Task: estimate the LDA result for a sheet of Zr4S5SeTe2 (Pm) (1 layer) (remark: doubtful: it includes the strain energy of another functional's geometry).
Answer: energy of formation -1.37 eV per atom

Q: What does r²SCAN give for Br6Fr2Nb (Fm-3m)?
A: The energy of formation is -1.65 eV per atom.

Q: What does SevenNet-0 (machine-learned potential) give for Ca3HfN6Sn2 (C2/m)?
A: The energy of formation is -0.82 eV per atom.

Q: What does SevenNet-l3i5+D3(BJ) (machine-learned potential) give for Ca2O3Zn (Cmc2_1)?
A: The energy of formation is -2.46 eV per atom.

Task: estimate the HSE06 result for Cd5OS4 (I-4m2).
Answer: energy of formation -0.80 eV per atom

Q: What does r²SCAN give for TaTi2C3 (P-3m1)?
A: The energy of formation is -0.99 eV per atom.

Task: estimate the LDA result for AgCu3 (P4/nmm) (remark: doubtful: it includes the strain energy of another functional's geometry).
Answer: energy of formation 0.08 eV per atom

Task: estimate the r2SCAN+D3(BJ)-ATM result for CsI4Tl (P2_1/c).
Answer: energy of formation -1.11 eV per atom

Task: estimate the r²SCAN result for AsLa2Pt (Cmcm).
Answer: energy of formation -1.50 eV per atom

Task: estimate the TPSS result for AsO8Sc2V (I-4m2).
Answer: energy of formation -2.57 eV per atom

Q: What does PET-OMat-S (machine-learned potential) give for Pb5S6Sn (P2/m)?
A: The energy of formation is -0.53 eV per atom.

Q: What does r²SCAN give for CaO4Se (Cmce)?
A: The energy of formation is -1.82 eV per atom.
In experiments on CaO4Se (phase not stated), the formation enthalpy is -265.25 kcal/mol, or -1.9171 eV/atom (298 K).